Calculated properties

With r²SCAN+rVV10, we obtain for 2H-MoS2 (P63/mmc) with Se on 1% of the S sites (3.7×10²⁰ cm⁻³) (bulk layered crystal, periodic array of neutral dopants, at the undoped r2SCAN+rVV10 lattice, site symmetry 3m) (remark: not checked against measurements) an average Se nearest-neighbor distance of 2.522 Å, a Se off-center displacement of 0.16 Å and an average bond length of the replaced host atom before doping of 2.405 Å.

Calculations on 3C-SiC (F-43m) with Se on 3.12% of the C sites (1.5×10²¹ cm⁻³) (periodic array of neutral dopants, at the undoped r2SCAN lattice, site symmetry -43m) with r2SCAN meta-GGA (remark: not checked against measurements) yield an average Se nearest-neighbor distance of 2.253 Å, a Se off-center displacement of 0.00 Å and an average bond length of the replaced host atom before doping of 1.887 Å.